Simulation summary

| crystal | symmetry | system | functional | remark | result |
|---|---|---|---|---|---|
| CuNbAl<sub>2</sub> | P4/mmm | - | LAK | - | atomic volume 15 A^3/atom |
| MgAgSe<sub>2</sub>O<sub>6</sub> | C2/m | uniaxial ε_[100] = +2.4%, ε<sub>⊥</sub> = 0 | DFT-r2SCAN | without LO-TO splitting | ω<sub>max</sub>(Γ) 919 cm⁻¹ |